Simulation summary

r2SCAN gives InVSe2 [P-6m2] a formation energy of -0.7 eV per atom. SevenNet-l3i5 (machine-learned potential) predicts that a two-dimensional crystal of SnGeSSe [P21/m] (1L) (remark: doubtful: it includes the strain energy of another functional's geometry) has a formation energy of -0.3 eV per atom. HSE06 predicts that a sheet of Ge3Te4 [R-3m] (1 layer) (remark: doubtful: it includes the strain energy of another functional's geometry) has a formation energy of 0.0 eV per atom. PBEsol predicts that Ca3Mg4La [P4/mmm] has a formation energy of -0.1 eV per atom. r2SCAN gives Cu4Cd2Si2TeSe7 [Cm] a formation energy of -0.3 eV per atom. MACE-MPA-0 (machine-learned potential) predicts that Mg4Pd6BiSb [C2/m] has a formation energy of -0.6 eV per atom. PBEsol predicts that Ba8Pd4TeS3 [C2/m] has a formation energy of -1.1 eV per atom. PET-MAD-S 1.6 (machine-learned potential) gives Li4MgZnCd2As4 [I-42m] a formation energy of -0.7 eV per atom. LAK predicts that SbH4Br [P4/nmm] (remark: doubtful: it includes the strain energy of another functional's geometry) has a formation energy of 0.0 eV per atom. PET-OMAD-S (machine-learned potential) gives Sb4In2Se3S5Cl2 [P1] a formation energy of -0.5 eV per atom. LDA predicts that CsCoF3 [P63/mmc] (remark: doubtful: it includes the strain energy of another functional's geometry) has a formation energy of -2.3 eV per atom. rev-vdW-DF2 gives a two-dimensional crystal of HfTaNb2S8 [C2/m] (1L) (remark: doubtful: it includes the strain energy of another functional's geometry) a formation energy of -1.3 eV per atom. r2SCAN gives Hf2ZrTi7Zn10 [I4mm] a formation energy of -0.2 eV per atom. LDA predicts that K6InTe4Cl [P63mc] (remark: doubtful: it includes the strain energy of another functional's geometry) has a formation energy of -1.1 eV per atom. PBEsol gives mullite-type Bi2Fe4O9 (remark: not the ground state; doubtful) a formation energy of -1.2 eV per atom. r²SCAN+D3(BJ) predicts that Ti2ZrMoC4 [R3m] has a formation energy of -0.8 eV per atom.